| crystal | symmetry | case | functional | AMSET-predicted Seebeck coefficient α at 600 K for 10¹⁹ cm⁻³ electron doping [uV/K] | maximum n-type power factor at 600 K (AMSET) [μW/(cm K²)] | ZT at optimal n-type doping (T = 600 K, assumed κL) |
|---|---|---|---|---|---|---|
| TlScTe2 | R-3m | temperature: 600, bands: hse06, carriers: electrons, doping: 19 | AMSET without the carriers' screening of phonons (r²SCAN's bands fitted to HSE06's, with spin-orbit coupling) | -346 | 18.6 | 0.79 |